Relaxed structures from a DFT study of a neutral B atom on C's site in H-covered 3C-SiC(001)-2×1

They can include metastable forms and reference structures, such as a clean host or a free molecule. Learned potentials proposed many of the starting structures, and made any amorphous part.

A slab (BC111H32Si112, net moment 1 μB), relaxed in r2SCAN+rVV10 with the first 48 atoms held:
256
Lattice="12.311 0 0 0 12.311 0 0 0 30" pbc="T T F"
H 0.355 1.539 6
H 2.723 1.539 6
H 6.511 1.539 6
H 8.878 1.539 6
H 0.355 4.617 6
H 2.723 4.617 6
H 6.511 4.617 6
H 8.878 4.617 6
H 0.355 7.694 6
H 2.723 7.694 6
H 6.511 7.694 6
H 8.878 7.694 6
H 0.355 10.772 6
H 2.723 10.772 6
H 6.511 10.772 6
H 8.878 10.772 6
C 0.739 1.539 7.01
C 2.339 1.539 7.01
C 6.894 1.539 7.01
C 8.494 1.539 7.01
C 0.739 4.617 7.01
C 2.339 4.617 7.01
C 6.894 4.617 7.01
C 8.494 4.617 7.01
C 0.739 7.694 7.01
C 2.339 7.694 7.01
C 6.894 7.694 7.01
C 8.494 7.694 7.01
C 0.739 10.772 7.01
C 2.339 10.772 7.01
C 6.894 10.772 7.01
C 8.494 10.772 7.01
Si 0 0 7.913
Si 3.078 0 7.913
Si 6.156 0 7.913
Si 9.233 0 7.913
Si 0 3.078 7.913
Si 3.078 3.078 7.913
Si 6.156 3.078 7.913
Si 9.233 3.078 7.913
Si 0 6.156 7.913
Si 3.078 6.156 7.913
Si 6.156 6.156 7.913
Si 9.233 6.156 7.913
Si 0 9.233 7.913
Si 3.078 9.233 7.913
Si 6.156 9.233 7.913
Si 9.233 9.233 7.913
C 4.617 0 8.925
C 10.772 0 8.925
C 4.617 3.078 8.925
C 10.772 3.078 8.925
C 4.617 6.155 8.925
C 10.772 6.155 8.925
C 4.617 9.233 8.925
C 10.772 9.233 8.925
C 1.539 0 9.146
C 7.694 0 9.146
C 1.539 3.078 9.146
C 7.694 3.078 9.146
C 1.539 6.155 9.146
C 7.694 6.155 9.146
C 1.539 9.233 9.146
C 7.694 9.233 9.146
Si 4.617 1.539 10.098
Si 10.772 1.539 10.098
Si 4.617 4.617 10.098
Si 10.772 4.617 10.098
Si 4.617 7.694 10.098
Si 10.772 7.694 10.098
Si 4.617 10.772 10.098
Si 10.772 10.772 10.098
Si 1.539 1.539 10.156
Si 7.694 1.539 10.155
Si 1.539 4.617 10.155
Si 7.694 4.617 10.155
Si 1.539 7.694 10.156
Si 7.694 7.694 10.155
Si 1.539 10.772 10.156
Si 7.695 10.772 10.156
C 3.108 1.539 11.211
C 6.126 1.539 11.211
C 9.263 1.539 11.211
C 12.281 1.539 11.211
C 3.108 4.617 11.211
C 6.125 4.617 11.211
C 9.263 4.617 11.211
C 12.281 4.617 11.211
C 3.108 7.694 11.211
C 6.126 7.694 11.211
C 9.263 7.694 11.211
C 12.281 7.694 11.211
C 3.108 10.772 11.211
C 6.126 10.772 11.211
C 9.264 10.772 11.211
C 12.281 10.772 11.211
Si 3.1 0 12.298
Si 6.135 0 12.298
Si 9.255 0 12.298
Si 12.289 0 12.298
Si 3.099 3.078 12.298
Si 6.134 3.078 12.298
Si 9.254 3.078 12.299
Si 12.289 3.078 12.299
Si 3.099 6.155 12.298
Si 6.134 6.155 12.298
Si 9.254 6.155 12.299
Si 12.289 6.155 12.299
Si 3.1 9.233 12.298
Si 6.135 9.233 12.298
Si 9.255 9.233 12.298
Si 12.289 9.233 12.298
C 1.539 0 13.369
C 4.617 0 13.403
C 7.695 0.001 13.37
C 10.772 0.001 13.404
C 1.539 3.078 13.37
C 4.617 3.078 13.404
C 7.694 3.078 13.37
C 10.771 3.079 13.405
C 1.538 6.155 13.37
C 4.617 6.155 13.404
C 7.694 6.155 13.37
C 10.771 6.154 13.405
C 1.539 9.233 13.369
C 4.617 9.233 13.403
C 7.695 9.233 13.37
C 10.772 9.232 13.404
Si 1.538 1.539 14.469
Si 4.618 1.539 14.48
Si 7.695 1.54 14.47
Si 10.771 1.54 14.482
Si 1.537 4.617 14.47
Si 4.618 4.617 14.481
Si 7.694 4.617 14.472
Si 10.769 4.617 14.484
Si 1.538 7.694 14.468
Si 4.618 7.694 14.48
Si 7.695 7.694 14.47
Si 10.771 7.693 14.482
Si 1.54 10.772 14.469
Si 4.618 10.772 14.48
Si 7.696 10.772 14.469
Si 10.773 10.772 14.48
C 3.08 1.538 15.561
C 6.154 1.54 15.563
C 9.235 1.541 15.566
C 12.308 1.539 15.563
C 3.081 4.617 15.565
C 6.153 4.617 15.566
C 9.232 4.617 15.57
C 12.307 4.617 15.565
C 3.079 7.696 15.561
C 6.154 7.694 15.563
C 9.235 7.691 15.566
C 12.308 7.694 15.563
C -0.001 10.772 15.563
C 3.081 10.772 15.562
C 6.155 10.772 15.562
C 9.238 10.772 15.562
Si 3.085 3.075 16.648
Si 3.085 6.159 16.648
Si 3.091 0 16.65
Si 6.147 0 16.65
Si 9.246 0.001 16.65
Si 12.302 0 16.651
Si 6.147 3.077 16.654
Si 9.239 3.079 16.661
Si 12.296 3.077 16.652
Si 6.146 6.157 16.654
Si 9.239 6.154 16.661
Si 12.296 6.156 16.652
Si 3.091 9.234 16.65
Si 6.147 9.234 16.65
Si 9.246 9.232 16.65
Si 12.302 9.233 16.651
C 1.541 0 17.714
C 7.699 0 17.709
C 1.537 3.076 17.712
C 7.687 3.076 17.727
C 1.537 6.157 17.712
C 7.687 6.156 17.727
C 1.541 9.234 17.714
C 7.698 9.232 17.709
C 4.618 0 17.762
C 10.775 0 17.765
C 4.616 3.071 17.765
C 10.771 3.078 17.771
C 4.616 6.163 17.764
C 10.77 6.154 17.771
C 4.618 9.234 17.762
C 10.775 9.233 17.765
Si 1.541 1.538 18.782
Si 7.689 1.532 18.79
Si 1.525 4.617 18.773
Si 7.675 4.616 18.811
Si 1.541 7.696 18.782
Si 7.688 7.701 18.79
Si 1.543 10.772 18.782
Si 7.7 10.772 18.774
Si 4.624 1.533 18.882
Si 10.775 1.537 18.875
Si 4.587 4.618 18.85
Si 10.77 4.616 18.884
Si 4.623 7.702 18.881
Si 10.774 7.695 18.876
Si 4.622 10.773 18.87
Si 10.776 10.772 18.874
C 0.023 1.539 19.92
C 3.061 1.539 19.916
C 6.18 1.494 19.925
C 9.215 1.532 19.918
C 0.02 4.616 19.92
C 3.038 4.617 19.912
C 9.218 4.615 19.933
C 0.023 7.694 19.92
C 3.06 7.695 19.916
C 6.179 7.74 19.925
C 9.214 7.7 19.919
C 0.024 10.772 19.918
C 3.064 10.772 19.917
C 6.183 10.772 19.899
C 9.219 10.772 19.912
B 6.121 4.616 20.158
Si 8.891 3.066 20.95
Si 8.889 6.165 20.948
Si 0.353 -0.001 20.956
Si 2.735 0 20.955
Si 0.354 3.077 20.957
Si 2.742 3.079 20.952
Si 0.353 6.156 20.957
Si 2.742 6.155 20.951
Si 0.352 9.234 20.956
Si 2.734 9.234 20.955
Si 8.888 9.24 20.958
Si 6.507 9.264 20.951
Si 6.508 12.281 20.951
Si 8.888 12.303 20.957
Si 6.472 2.952 21.081
Si 6.466 6.281 21.078
H 3.486 3.093 22.239
H 3.486 6.141 22.238
H 3.446 0.004 22.259
H 11.954 0 22.261
H 9.585 3.063 22.265
H 11.95 3.079 22.259
H 9.576 6.168 22.268
H 11.947 6.154 22.258
H 3.446 9.229 22.259
H 9.609 9.241 22.256
H 11.953 9.234 22.26
H 5.789 9.283 22.25
H 5.79 12.261 22.25
H 9.61 12.302 22.255
H 6.008 2.674 22.471
H 6.009 6.561 22.47

A slab (BC111H32Si112, net moment 1 μB), relaxed in r2SCAN+rVV10 with the first 48 atoms held:
256
Lattice="12.311 0 0 0 12.311 0 0 0 30" pbc="T T F"
H 0.355 1.539 6
H 2.723 1.539 6
H 6.511 1.539 6
H 8.878 1.539 6
H 0.355 4.617 6
H 2.723 4.617 6
H 6.511 4.617 6
H 8.878 4.617 6
H 0.355 7.694 6
H 2.723 7.694 6
H 6.511 7.694 6
H 8.878 7.694 6
H 0.355 10.772 6
H 2.723 10.772 6
H 6.511 10.772 6
H 8.878 10.772 6
C 0.739 1.539 7.01
C 2.339 1.539 7.01
C 6.894 1.539 7.01
C 8.494 1.539 7.01
C 0.739 4.617 7.01
C 2.339 4.617 7.01
C 6.894 4.617 7.01
C 8.494 4.617 7.01
C 0.739 7.694 7.01
C 2.339 7.694 7.01
C 6.894 7.694 7.01
C 8.494 7.694 7.01
C 0.739 10.772 7.01
C 2.339 10.772 7.01
C 6.894 10.772 7.01
C 8.494 10.772 7.01
Si 0 0 7.913
Si 3.078 0 7.913
Si 6.156 0 7.913
Si 9.233 0 7.913
Si 0 3.078 7.913
Si 3.078 3.078 7.913
Si 6.156 3.078 7.913
Si 9.233 3.078 7.913
Si 0 6.156 7.913
Si 3.078 6.156 7.913
Si 6.156 6.156 7.913
Si 9.233 6.156 7.913
Si 0 9.233 7.913
Si 3.078 9.233 7.913
Si 6.156 9.233 7.913
Si 9.233 9.233 7.913
C 4.617 0 8.925
C 10.772 0 8.923
C 4.617 3.077 8.925
C 10.772 3.077 8.924
C 4.617 6.156 8.926
C 10.772 6.156 8.924
C 4.617 9.234 8.925
C 10.772 9.234 8.924
C 1.539 0 9.145
C 7.694 0 9.145
C 1.539 3.077 9.146
C 7.694 3.077 9.146
C 1.539 6.156 9.146
C 7.694 6.156 9.146
C 1.539 9.234 9.146
C 7.694 9.234 9.146
Si 4.617 1.538 10.098
Si 10.772 1.537 10.096
Si 4.617 4.616 10.099
Si 10.772 4.616 10.096
Si 4.617 7.695 10.099
Si 10.772 7.695 10.096
Si 4.617 10.773 10.098
Si 10.772 10.774 10.096
Si 1.539 1.538 10.156
Si 7.694 1.538 10.156
Si 1.539 4.616 10.156
Si 7.694 4.616 10.156
Si 1.539 7.695 10.156
Si 7.694 7.695 10.156
Si 1.539 10.773 10.156
Si 7.694 10.773 10.156
C 3.108 1.537 11.212
C 6.125 1.537 11.212
C 9.265 1.536 11.21
C 12.28 1.536 11.21
C 3.108 4.616 11.212
C 6.125 4.616 11.212
C 9.265 4.615 11.21
C 12.28 4.615 11.21
C 3.108 7.695 11.212
C 6.125 7.695 11.212
C 9.265 7.696 11.21
C 12.28 7.696 11.21
C 3.108 10.774 11.212
C 6.125 10.774 11.212
C 9.265 10.775 11.21
C 12.28 10.775 11.21
Si 3.1 0 12.302
Si 6.134 0 12.302
Si 9.255 0 12.301
Si 12.29 0 12.301
Si 3.098 3.076 12.299
Si 6.135 3.076 12.299
Si 9.257 3.074 12.295
Si 12.287 3.074 12.295
Si 3.098 6.155 12.3
Si 6.135 6.155 12.3
Si 9.257 6.156 12.296
Si 12.288 6.156 12.296
Si 3.098 9.235 12.299
Si 6.135 9.235 12.299
Si 9.257 9.237 12.295
Si 12.287 9.237 12.295
C 1.54 0 13.375
C 4.617 0 13.411
C 7.693 0 13.375
C 10.772 0 13.409
C 1.533 3.072 13.364
C 4.617 3.076 13.405
C 7.7 3.072 13.364
C 10.772 3.076 13.404
C 1.534 6.156 13.366
C 4.617 6.155 13.406
C 7.699 6.155 13.366
C 10.772 6.156 13.403
C 1.533 9.239 13.364
C 4.617 9.235 13.405
C 7.7 9.239 13.364
C 10.772 9.235 13.404
Si 1.539 1.54 14.474
Si 4.617 1.541 14.488
Si 7.694 1.54 14.474
Si 10.772 1.54 14.485
Si 1.529 4.611 14.459
Si 4.617 4.617 14.484
Si 7.704 4.61 14.459
Si 10.772 4.616 14.481
Si 1.529 7.7 14.459
Si 4.617 7.694 14.484
Si 7.704 7.7 14.459
Si 10.772 7.695 14.481
Si 1.539 10.771 14.474
Si 4.617 10.77 14.488
Si 7.694 10.771 14.474
Si 10.772 10.771 14.485
C 3.06 4.603 15.541
C 6.173 4.602 15.54
C 3.061 7.709 15.541
C 6.173 7.708 15.541
C -0.001 1.54 15.57
C 3.081 1.541 15.575
C 6.152 1.541 15.575
C 9.234 1.54 15.57
C 9.238 4.617 15.565
C 12.306 4.617 15.565
C 9.238 7.694 15.565
C 12.306 7.694 15.565
C -0.001 10.771 15.57
C 3.081 10.77 15.575
C 6.152 10.77 15.575
C 9.234 10.771 15.57
Si 3.041 6.155 16.624
Si 6.193 6.155 16.624
Si 3.088 0 16.66
Si 6.145 0 16.66
Si 9.243 0 16.656
Si 12.301 0 16.656
Si 3.085 3.09 16.659
Si 6.148 3.09 16.659
Si 9.244 3.082 16.657
Si 12.3 3.082 16.657
Si 9.255 6.156 16.659
Si 12.29 6.156 16.659
Si 3.085 9.221 16.659
Si 6.148 9.221 16.659
Si 9.244 9.229 16.657
Si 12.3 9.229 16.657
C 1.539 0 17.725
C 7.695 0 17.725
C 1.539 3.084 17.727
C 7.694 3.083 17.727
C 1.508 6.156 17.725
B 4.617 6.157 17.738
C 7.726 6.156 17.725
C 1.539 9.228 17.728
C 7.694 9.228 17.728
C 4.617 0 17.781
C 10.772 0 17.77
C 4.617 3.095 17.782
C 10.772 3.08 17.773
C 10.772 6.156 17.775
C 4.617 9.216 17.782
C 10.772 9.232 17.773
Si 1.538 1.542 18.79
Si 7.696 1.542 18.79
Si 1.537 4.623 18.798
Si 7.697 4.623 18.798
Si 1.537 7.689 18.799
Si 7.696 7.689 18.799
Si 1.538 10.769 18.79
Si 7.696 10.769 18.79
Si 4.617 1.541 18.9
Si 10.772 1.539 18.877
Si 10.772 4.618 18.884
Si 10.772 7.694 18.884
Si 4.617 10.77 18.9
Si 10.772 10.773 18.877
Si 4.617 4.598 18.988
Si 4.616 7.712 18.989
C 0.016 1.538 19.924
C 3.054 1.543 19.934
C 6.18 1.543 19.934
C 9.217 1.538 19.924
C 0.015 4.615 19.935
C 9.218 4.615 19.935
C 0.015 7.696 19.935
C 9.218 7.696 19.935
C 0.016 10.773 19.924
C 3.053 10.769 19.934
C 6.18 10.769 19.934
C 9.217 10.773 19.924
C 3.036 4.611 19.978
C 6.197 4.611 19.978
C 3.036 7.701 19.979
C 6.197 7.701 19.979
Si 0.343 0 20.96
Si 2.724 0 20.966
Si 6.509 0 20.966
Si 8.89 0 20.96
Si 0.33 3.073 20.969
Si 2.707 3.063 20.996
Si 6.526 3.063 20.996
Si 8.903 3.073 20.97
Si 0.33 6.156 20.976
Si 2.706 6.156 21.01
Si 6.528 6.156 21.01
Si 8.903 6.156 20.976
Si 0.33 9.239 20.97
Si 2.707 9.249 20.997
Si 6.526 9.249 20.997
Si 8.903 9.239 20.97
H 3.437 0 22.27
H 5.796 0 22.27
H 9.6 0 22.265
H 11.944 0.001 22.265
H 3.426 3.048 22.296
H 5.807 3.048 22.296
H 9.62 3.066 22.27
H 11.924 3.066 22.27
H 3.416 6.155 22.315
H 5.817 6.155 22.315
H 9.624 6.156 22.274
H 11.921 6.156 22.274
H 9.621 9.246 22.27
H 11.923 9.246 22.27
H 3.425 9.265 22.298
H 5.808 9.265 22.297

A slab (BC111H32Si112, net moment 1 μB), relaxed in r2SCAN+rVV10 with the first 48 atoms held:
256
Lattice="12.311 0 0 0 12.311 0 0 0 30" pbc="T T F"
H 0.355 1.539 6
H 2.723 1.539 6
H 6.511 1.539 6
H 8.878 1.539 6
H 0.355 4.617 6
H 2.723 4.617 6
H 6.511 4.617 6
H 8.878 4.617 6
H 0.355 7.694 6
H 2.723 7.694 6
H 6.511 7.694 6
H 8.878 7.694 6
H 0.355 10.772 6
H 2.723 10.772 6
H 6.511 10.772 6
H 8.878 10.772 6
C 0.739 1.539 7.01
C 2.339 1.539 7.01
C 6.894 1.539 7.01
C 8.494 1.539 7.01
C 0.739 4.617 7.01
C 2.339 4.617 7.01
C 6.894 4.617 7.01
C 8.494 4.617 7.01
C 0.739 7.694 7.01
C 2.339 7.694 7.01
C 6.894 7.694 7.01
C 8.494 7.694 7.01
C 0.739 10.772 7.01
C 2.339 10.772 7.01
C 6.894 10.772 7.01
C 8.494 10.772 7.01
Si 0 0 7.913
Si 3.078 0 7.913
Si 6.156 0 7.913
Si 9.233 0 7.913
Si 0 3.078 7.913
Si 3.078 3.078 7.913
Si 6.156 3.078 7.913
Si 9.233 3.078 7.913
Si 0 6.156 7.913
Si 3.078 6.156 7.913
Si 6.156 6.156 7.913
Si 9.233 6.156 7.913
Si 0 9.233 7.913
Si 3.078 9.233 7.913
Si 6.156 9.233 7.913
Si 9.233 9.233 7.913
C 4.617 0 8.923
C 10.772 0 8.923
C 4.617 3.078 8.923
C 10.772 3.078 8.923
C 4.617 6.156 8.923
C 10.772 6.156 8.923
C 4.617 9.233 8.923
C 10.772 9.233 8.923
C 1.539 0 9.143
C 7.694 0 9.145
C 1.539 3.078 9.144
C 7.694 3.078 9.145
C 1.539 6.155 9.144
C 7.694 6.156 9.145
C 1.539 9.233 9.144
C 7.694 9.233 9.145
Si 4.617 1.539 10.099
Si 10.772 1.539 10.099
Si 4.617 4.617 10.1
Si 10.771 4.617 10.1
Si 4.617 7.694 10.099
Si 10.771 7.694 10.099
Si 4.617 10.772 10.099
Si 10.772 10.772 10.099
Si 1.539 1.539 10.154
Si 7.694 1.539 10.156
Si 1.539 4.617 10.155
Si 7.694 4.617 10.157
Si 1.539 7.694 10.155
Si 7.694 7.694 10.157
Si 1.539 10.773 10.154
Si 7.694 10.772 10.156
C 3.107 1.538 11.208
C 6.126 1.539 11.21
C 9.263 1.539 11.21
C 12.282 1.538 11.208
C 3.107 4.616 11.209
C 6.126 4.617 11.212
C 9.263 4.617 11.212
C 12.281 4.616 11.209
C 3.107 7.694 11.209
C 6.126 7.694 11.212
C 9.263 7.694 11.212
C 12.281 7.694 11.209
C 3.107 10.773 11.207
C 6.126 10.772 11.21
C 9.263 10.772 11.21
C 12.282 10.773 11.207
Si 3.098 0 12.298
Si 6.134 0 12.299
Si 9.255 0 12.299
Si 12.29 0 12.298
Si 3.098 3.077 12.297
Si 6.135 3.078 12.301
Si 9.254 3.078 12.301
Si 12.291 3.076 12.297
Si 3.099 6.155 12.298
Si 6.135 6.156 12.304
Si 9.254 6.156 12.304
Si 12.29 6.155 12.298
Si 3.098 9.235 12.296
Si 6.135 9.233 12.301
Si 9.254 9.233 12.301
Si 12.291 9.235 12.296
C 1.539 0 13.368
C 4.615 0 13.401
C 7.694 0 13.368
C 10.774 0 13.401
C 1.539 3.077 13.367
C 4.613 3.075 13.399
C 7.694 3.08 13.373
C 10.776 3.075 13.399
C 1.539 6.155 13.368
C 4.615 6.155 13.404
C 7.694 6.156 13.376
C 10.774 6.155 13.404
C 1.539 9.234 13.367
C 4.613 9.236 13.399
C 7.694 9.231 13.372
C 10.776 9.236 13.399
Si 1.539 1.539 14.471
Si 4.615 1.538 14.481
Si 7.694 1.539 14.472
Si 10.773 1.538 14.481
Si 1.539 4.615 14.47
Si 4.61 4.613 14.479
Si 7.694 4.62 14.483
Si 10.779 4.613 14.479
Si 1.539 7.696 14.47
Si 4.609 7.698 14.479
Si 7.694 7.691 14.483
Si 10.779 7.698 14.478
Si 1.539 10.772 14.471
Si 4.615 10.773 14.48
Si 7.694 10.772 14.471
Si 10.774 10.773 14.48
C 3.079 1.539 15.564
C 6.151 1.536 15.561
C 9.238 1.536 15.561
C 12.309 1.539 15.564
C 0.002 4.616 15.563
C 3.076 4.616 15.563
C 6.141 4.606 15.559
C 9.248 4.606 15.559
C 0.002 7.695 15.563
C 3.076 7.695 15.563
C 6.14 7.704 15.558
C 9.249 7.704 15.558
C 3.079 10.772 15.563
C 6.151 10.775 15.56
C 9.238 10.775 15.56
C 12.309 10.772 15.563
Si 3.089 0 16.654
Si 6.144 0 16.653
Si 9.245 0 16.653
Si 12.3 0 16.654
Si 3.088 3.078 16.654
Si 6.143 3.073 16.654
Si 9.246 3.073 16.654
Si 12.3 3.078 16.654
Si 0.003 6.155 16.656
Si 3.074 6.155 16.657
Si 6.083 6.156 16.66
Si 9.306 6.156 16.66
Si 3.088 9.233 16.654
Si 6.142 9.238 16.653
Si 9.247 9.238 16.653
Si 12.3 9.233 16.654
C 1.539 0 17.716
C 7.694 -0.001 17.713
C 7.694 3.033 17.713
C 1.539 3.077 17.717
C 1.539 6.155 17.719
B 7.695 6.151 17.723
C 1.539 9.233 17.717
C 7.694 9.276 17.712
C 4.617 0 17.768
C 10.772 0 17.768
C 4.615 3.076 17.769
C 10.773 3.076 17.769
C 4.572 6.155 17.777
C 10.817 6.155 17.777
C 4.615 9.234 17.769
C 10.774 9.234 17.769
Si 1.539 1.539 18.786
Si 7.694 1.52 18.787
Si 1.539 4.616 18.787
Si 7.694 4.553 18.79
Si 1.539 7.694 18.787
Si 7.694 7.758 18.786
Si 1.539 10.772 18.786
Si 7.694 10.789 18.786
Si 4.617 1.537 18.88
Si 10.771 1.538 18.88
Si 4.612 4.614 18.882
Si 10.776 4.614 18.882
Si 4.611 7.696 18.881
Si 10.777 7.696 18.881
Si 4.617 10.772 18.88
Si 10.772 10.772 18.88
C 0.02 1.538 19.922
C 3.058 1.538 19.922
C 6.175 1.532 19.924
C 9.213 1.532 19.924
C 0.023 4.614 19.926
C 3.054 4.614 19.927
C 6.159 4.595 19.943
C 9.23 4.596 19.942
C 0.023 7.697 19.927
C 3.054 7.697 19.927
C 6.159 7.711 19.939
C 9.229 7.711 19.939
C 0.02 10.772 19.921
C 3.058 10.772 19.921
C 6.175 10.776 19.923
C 9.213 10.776 19.923
Si 6.504 6.154 20.943
Si 8.884 6.154 20.943
Si 0.348 0 20.959
Si 2.73 0 20.959
Si 0.348 3.075 20.962
Si 2.73 3.075 20.963
Si 6.499 3.063 20.975
Si 8.889 3.063 20.975
Si 0.346 6.155 20.96
Si 2.731 6.155 20.96
Si 0.348 9.235 20.962
Si 2.73 9.235 20.962
Si 6.5 9.244 20.971
Si 8.889 9.244 20.971
Si 6.502 12.309 20.965
Si 8.886 12.309 20.965
H 3.442 0 22.262
H 11.947 0 22.262
H 5.803 3.033 22.288
H 9.586 3.034 22.288
H 3.445 3.073 22.264
H 11.943 3.073 22.264
H 3.446 6.155 22.263
H 5.824 6.157 22.265
H 9.565 6.157 22.265
H 11.943 6.156 22.263
H 3.445 9.238 22.264
H 11.943 9.238 22.264
H 5.803 9.268 22.285
H 9.586 9.268 22.284
H 5.79 12.308 22.268
H 9.599 12.308 22.268
